First-principles data

r2SCAN+rVV10 run on clean AlN(101̄0) surface, etch step SF6(g) → 3 F (each on 1 Al) + SF3 (on 1 N) (SF6 breaking its S-F bond), 0.93 nm² surface cell (remark: charges from the smooth valence density) finished: Bader charge of the reacting Al atom at the transition state = 2.40 e, Bader charge of the reacting N atom at the transition state = -2.30 e, Bader charge of the reacting S atom at the transition state = 3.55 e, Bader charge of the reacting F atom at the transition state = -0.66 e